## Co$_2$Al$_3$ (R$\bar{3}$m), (10$\bar{1}$1) surface plane, 9.4 Å thick
r²SCAN results
surface energy σ: 1.49 J/m2

## MnGaGe (P4/nmm), Zr$_\text{Mn}$ center, site fraction 1/8
MACE-MPA-0 (machine-learned potential) results
ΔE$_{sub}$: -0.07 eV

## PdAuIn$_2$ (Fm$\bar{3}$m), (110) surface plane, 11.7 Å thick
WC results
work function Φ: 4.44 eV

## ordered In$_{0.25}$Al$_{0.75}$N (Pm), neutral Va$_\text{N}$ center (site 4 of 8), supercell of 32 atoms
r²SCAN results
M$_{tot}$ per cell: 1 Bohr magnetons
largest local magnetic moment (spin contribution): 0.058 Bohr magnetons

## Ba$_2$Sr$_2$Ca$_3$ (P$\bar{1}$), (100) surface plane, 7.7 Å thick
r²SCAN results
nearest-neighbor distance averaged over all atoms: 3.933 Å
film thickness measured between the outermost atomic centers: 7.062 Å
minimum interatomic distance: 3.742 Å

## BaV$_3$O$_8$ (P2$_1$/m)
HSE results
remark: doubtful
calculated largest E$_g$ near the Fermi energy: 2.799 eV

## Co$_2$Pt$_3$Ni (P$\bar{3}$)
PBEsol+DMFT results
largest persistent d-electron local moment in the paramagnet: 1.472 Bohr magnetons
largest instantaneous d-shell magnetic moment: 1.866 Bohr magnetons

## AgSe2O5 (P-1), Cu substituting for Ag, 1 in 4
rVV10 results
M$_{tot}$ per cell: 0.000 Bohr magnetons